AuCuAl2Se4 (I-4), +1.12% shear strain between [100] and [001] | SevenNet-0 (machine-learned potential) | minimum optical phonon frequency ω_min at the Γ point (imaginary modes negative) 18.81 cm⁻¹
palladium, +1.5% biaxial strain in the (111) plane | MEAM (force field) | ΔE vs. the undeformed cell 5.352 meV/atom | direction-averaged in-plane stress σip (positive for tension) 3.688 GPa